formula & space group & theory & α_a (300 K) [×10⁻⁶ K⁻¹] & thermal expansion coefficient along the b axis at 300 K [×10⁻⁶ K⁻¹] & c-axis CTE at 300 K [×10⁻⁶ K⁻¹] & experiment \\
\hline
rhombohedral graphite (C) & R-3m & r2SCAN+rVV10 & -1.3 & -1.3 & 25.0 & C (graphite, P63/mmc): linear thermal expansion coefficient 1 10⁻⁶/K (in the basal plane, mean coefficient), linear thermal expansion coefficient 27 10⁻⁶/K (along c, 273 to 1273 K) \\
hexagonal Ta3AlC2 & P6_3/mmc & DFT (r2SCAN) & 6.5 & 6.5 & 4.1 & - \\
anatase TiO2 & I41/amd & DFT (r2SCAN) & 7.0 & 7.0 & 4.3 & linear thermal expansion coefficient 4.68 10⁻⁶/K (anatase, in the basal plane, 313 K), linear thermal expansion coefficient 8.19 10⁻⁶/K (anatase, along c, 313 K) \\
Y5Si3 & P63/mcm & DFT (r2SCAN) & 7.2 & 7.2 & 13.8 & - \\
monoclinic V5S8 & C2/m & DFT (r2SCAN) & 8.4 & 9.5 & 11.3 & - \\
hexagonal YTa7O19 & P-6c2 & DFT (r2SCAN) & 8.4 & 8.4 & 0.6 & - \\
orthorhombic BaCu3O4 & Cmmm & DFT (r2SCAN) & 2.4 & 2.4 & 31.0 & - \\
Ca2HfO4 & Pbam & DFT (r2SCAN) & 10.7 & 9.9 & 8.7 & - \\